Calculated properties

Q: What does r²SCAN give for O vacancy with added S near the amorphous Al2O3/amorphous SiO2 interface (0.6 angstroms inside the Al2O3 (amorphous) from interface 1) (remark: one site in one model; the glass itself may hold the carrier; includes a wider rearrangement of the stack; its depth differs with its charge; the same calculation in HSE06 missed its lab check)?
A: The transition level above valence band of amorphous Al2O3 (+2/0) is 0.42 eV.

Q: What does r2SCAN ΔSCF on r2SCAN+rVV10 geometries give for an N atom (in C3H8N; bonded to 2 C, and to Ti of the surface) of the adsorbed product of the step Zr(NEtMe)4 → Zr(NEtMe)3* + NEtMe* on bare TiN (100) substrate (0.86 nm⁻² coverage) (remark: its lab check passed, but had no case like this; the product may have lower forms)?
A: The initial-state part of the N 1s shift (relative to the substrate's own line) is -0.27 eV.

Task: estimate the r²SCAN result for the bound B–vacancy pair, with the vacancy on the Ti site, in NTi2 in P42/mnm (B adjacent to 1 N) (remark: rough, from a coarse k-mesh).
Answer: relaxation volume -2.6 Å³

Task: estimate the HSE06 on r2SCAN geometries result for a Zn atom (bonded to 4 O; 2.79 Å from the defect) at an O vacancy with one H 3.5 Å away (charge -1; as H on metal; the missing O was bonded to 1 In and 3 Zn; the metals nearest to the vacant site are Zn at 1.5 Å, Zn at 2.0 Å, Zn at 2.1 Å, In at 2.1 Å and In at 3.5 Å) in amorphous In-Zn mixed oxide with a molar In-to-Zn ratio of 1:3 (remark: such values missed their lab check; a learned potential made the glass; it may ionize in a larger cell; metals trap two of the electrons, and in HSE06 such forms are almost never as stable as charge +1).
Answer: quadrupole coupling C_Q of ⁶⁷Zn 30.7 MHz

Q: What does RPBE give for a single osmium atom on the (100) face of tungsten (remark: the same calculation in r2SCAN+rVV10 missed its lab check on barriers)?
A: The hopping diffusion barrier in the easiest direction is 1.672 eV, the hopping diffusion barrier in the second easiest direction is 1.766 eV and the barrier for exchange with a surface atom is 1.701 eV.

Q: What does RPBE//rev-vdW-DF2 give for the transfer of one hydrogen atom from CH3CH2OH* to the surface, leaving CH2CH2OH*, on Rh(111) initially covered with 1.9 EtCp groups/nm² (1.57 nm² surface supercell) (remark: not checked against measurements)?
A: The reaction energy (each species adsorbed separately) is 0.33 eV.

Q: What does B3LYP-D4/C-PCM give for the solution-phase (water) oxidation of the Si-C bond of Si(OSiH3)2(OH)-CH3, a low-k organosilicate cluster model, by ethaneperoxoic acid (microsolvated by 3 additional H2O, c(etchant) = 1 mol/L, oxidation in multiple steps) (remark: this method missed its lab check)?
A: The Gibbs energy rise at 25 °C (between the two points that set ωB97M-V's barrier) is 131.8 kJ/mol.

Task: estimate the r²SCAN result for diffusion of the interstitial N in bulk B20 CoSi (remark: this method missed its lab check).
Answer: migration barrier 1.09 eV